With r2SCAN meta-GGA, we obtain for Ru-for-Al substitution at the CSL interface of Al3Sc(111) and WC-type TaN(0001) (N-terminated) (one solute atom per 0.87 nm², matched at 1:4 surface cells, rotated by 0°, TaN strained by -1.6% and -1.6%) (remark: not checked against measurements; an idealized interface, with no sites tried inside the TaN; the conductor would break within itself first; the fracture surfaces are metastable) a free-surface segregation energy (substitutional, bulk Al3Sc reference, solute on the Al3Sc fracture face, negative = binding) of 0.42 eV.